[DFT-PBEsol] zinc-blende GaP in F-43m: electron effective mass = 0.31 m_e; vs observed: electron mass 0.25 m_e (n-type, cyclotron mass, B along [100], pulsed-field cyclotron resonance)